Compound  Symmetry  System  Functional  Remark  Result
CsRb3OBr2  Immm  -  vdW-DF3-opt1  doubtful: it includes the strain energy of another functional's geometry  energy of mixing from Rb4OBr2 and Cs4OBr2 in the I4/mmm structure 21.54 meV/atom
CsGeBrI2  P1  neutral I-on-Ge antisite, 30-atom cell  B3PW91  doubtful  net spin moment of the cell 1 μB
LaIrGe  P213  -  PBEsol  -  density of states within about 0.4 eV of the Fermi level 0.405 states/eV per atom; shear modulus (Hill average) 11.43 GPa; Young's modulus (Hill average) 33.18 GPa; elastic constant C11 121.4 GPa; elastic constant C12 109.7 GPa; elastic constant C44 17.89 GPa
Pd5AuIn6 (001)  P2/m  20.9 Å thick  PET-OMAD-S (machine-learned potential)  doubtful  surface energy 0.82 J/m²
BaGaAl (100)  P4/nmm  11.1 Å thick  rSCAN  doubtful: it includes the strain energy of another functional's geometry  surface energy 0.71 J/m²
YScGa  P4/nmm  -  r2SCAN  -  lattice constant a 4.274 Å; lattice constant c 7.906 Å; density 4.681 g/cm³; mean distance to the nearest neighbour 2.984 Å; shortest distance between two atoms 2.930 Å
ordered Cd0.5Zn0.5S0.8Se0.2  Cm  -  r2SCAN  -  lattice constant a 28.94 Å; lattice constant b 3.987 Å; lattice constant c 8.033 Å
ordered Ta0.75Nb0.25Co3  Im-3m  -  MS1  doubtful: it includes the strain energy of another functional's geometry  energy of mixing from TaCo3 and NbCo3 in the Pm-3m structure 0.483 meV/atom
ordered In0.75Ga0.25P0.75As0.25  Amm2  titanium dopant on a gallium site, 1/4 substitution  r2SCAN  -  net spin moment of the cell 1 μB; largest spin moment on one atom 0.810 μB
triclinic La2W2O9  -  bismuth dopant on a tungsten site (5-fold site), 1/4 substitution  r2SCAN+D3(BJ)  -  substitution energy 8.00 eV
MgCoNi2N  P2/m  C substituting for N, 1 in 6  HSE06  doubtful: it includes the strain energy of another functional's geometry  substitution energy 0.85 eV
RhPt2Sn4 (10-11)  R-3m  10.9 Å thick  r2SCAN  doubtful  density of states within about 0.2 eV of the Fermi level 0.421 states/eV per atom
ordered Pb2CdO2Br1.5Cl0.5  P1  -  rVV10  -  highest zone-centre vibration of the computed cell 451.9 cm⁻¹; energy of mixing from Pb2CdO2Cl2 and Pb2CdO2Br2 in the C2/m structure 1.641 meV/atom
ZrRhAl2  P4/mmm  Ga substituting for Al, 1 in 16  HISS  -  density of states within about 0.4 eV of the Fermi level 0.416 states/eV per atom
Nb2VRh  P42/mmc  -  PBEsol  -  density of states within about 0.4 eV of the Fermi level 1.018 states/eV per atom
WMo8 (101)  I4/mmm  8.9 Å thick  r2SCAN+SOC  -  work function 3.84 eV
Cu3AsS4  P-43m  Nb substituting for Cu, 1 in 12  HSE06  -  density of states within about 0.4 eV of the Fermi level 0.190 states/eV per atom
ordered Cd0.875Zn0.125Se0.625Te0.375  P3m1  neutral tellurium antisite on the cadmium site (site 7 of 7), 48 atoms/cell  HSE06  -  mean outward shift of the defect site's first shell of neighbours 0.170 Å; largest shift of a host atom 0.272 Å
Rb4IrO4 (010)  C2/m  12.9 Å thick  HSE06  -  ionization potential 3.89 eV
Nb2Co2In  P4/mbm  (101) surface, 7.0 Å film  r2SCAN  -  density of states within about 0.2 eV of the Fermi level 0.902 states/eV per atom
ordered In0.5Ga0.5MnO3  R3  silicon dopant on a gallium site, 1/4 substitution  PBEsol  -  net spin moment of the cell 33 μB; largest spin moment on one atom 3.962 μB
FeGa  R-3m  Pb substituting for Fe (site 1 of 3), 1 in 13  r2SCAN  -  lattice constant a 13.01 Å; lattice constant c 7.566 Å; mean distance from the doped site to its 12 nearest neighbours 2.718 Å; change in volume per atom 7.018 %
Ga7P5Sb2  Cm  zinc dopant on a gallium site (site 3 of 7), 1/21 substitution  MACE-MPA-0 (machine-learned potential)  -  substitution energy 0.07 eV
PbCdI4  C2/m  sheet, 1 layer  HSE06+D3  -  computed smallest direct gap 3.410 eV; hole mass (harmonic mean over directions) 0.819 m_e